When Ga2GeO5 (Pnnm, no. 58) is calculated with HSE06 hybrid DFT, the lattice thermal conductivity along a at 300 K by the Boltzmann equation in HSE06 is 3.07 W/(m K), the lattice thermal conductivity along b at 300 K by the Boltzmann equation in HSE06 is 4.19 W/(m K), the lattice thermal conductivity along c at 300 K by the Boltzmann equation in HSE06 is 5.29 W/(m K), the free path beyond which half of the heat is carried at 300 K by the Boltzmann equation in HSE06 is 35.8 nm, the mean lattice thermal conductivity with one isotope of each element at 300 K by the Boltzmann equation in HSE06 is 4.22 W/(m K) and the share of the heat-carrying phonons' scattering that is by four-phonon collisions at 300 K by the Boltzmann equation in HSE06 is 13.1 %.
When IrPTe (P213, no. 198) is calculated with HSE06 hybrid DFT, the volume is 18 Å³/atom.
We ran r2SCAN meta-GGA on Zn3Sb2Se6 (I-43m, no. 217) and found that its formation energy is -0.6 eV/atom.
When Sc2SnSe4 (Pnma, no. 62) is calculated with r2SCAN+rVV10 with the gap of HSE06, with independent particles, the film's extinction coefficient k at 365 nm is 1.62 and the film's refractive index n at 365 nm is 3.46.
When Hf2ReH (Immm, no. 71) is calculated with rev-vdW-DF2, the volume is 15 Å³/atom.
When Rb2Na2Sn2Sb2BrCl (R3m, no. 160) (temperature: 600, bands: hse06, carriers: electrons, doping: 19) is calculated with AMSET without the carriers' screening of phonons (r2SCAN's bands fitted to HSE06's, with spin-orbit coupling), the rate at which polar phonons scatter electrons in the pure crystal at 600 K is 153.6 per ps and the Seebeck coefficient with 10¹⁹ electrons per cm³ at 600 K by AMSET is -446 μV/K.
When brookite TiO2 is calculated with r2SCAN meta-GGA, the bulk modulus is 216 GPa. In the lab, TiO2 (rutile, P42/mnm) shows a bulk modulus of 213.6 GPa (single crystal, 298 K, isothermal, ultrasonic).
When YCu4Zn (P-6m2, no. 187) is calculated with r2SCAN meta-GGA, the volume is 15 Å³/atom.
We ran r2SCAN meta-GGA on Hf5Zr3Ti (P-62m) and found that its net magnetic moment is 0.0 μB/atom.
When calcite-type AlBO3 (temperature: 300) is calculated with Boltzmann equation in r2SCAN, the mean lattice thermal conductivity in r2SCAN at 300 K is 44.3 W/(m K), the lattice thermal conductivity in its worst direction at 300 K by the Boltzmann equation in r2SCAN is 42.55 W/(m K), the ratio of the best direction's lattice thermal conductivity to the worst's at 300 K by the Boltzmann equation in r2SCAN is 1.06, the mean width of the phonons, as a share of their frequency, at 300 K by the Boltzmann equation in r2SCAN is 0.55 % and the share of the lattice thermal conductivity that is tunnelling between modes at 300 K by the Boltzmann equation in r2SCAN is 1.04 %.
When LiPdH2 (P4/mmm, no. 123) is calculated with r2SCAN meta-GGA, the volume is 8 Å³/atom.
We ran r2SCAN+rVV10 on the (01-12) surface of SiClF3 (R3m) and found that its surface energy is 0.1 J/m2.
When Ti3Pd2InO (Fd-3m, no. 227) is calculated with DFT (PBEsol), the density is 7.99 g/cm³, the energy above competing phases is 55 meV/atom and the states at Fermi level is 0.75 per eV per atom.
We ran r2SCAN+rVV10 on YMnTe4 (P4/nmm, no. 129) and found that its contrast of the reflectance between polarisations at 633 nm is 25 points.
We ran r2SCAN+rVV10 on KNb3O8 (Cmcm, no. 63) and found that its net magnetic moment is 0.0 μB/atom.
When NaSbO3 (Cmcm) is calculated with r2SCAN meta-GGA, the bulk modulus is 100 GPa.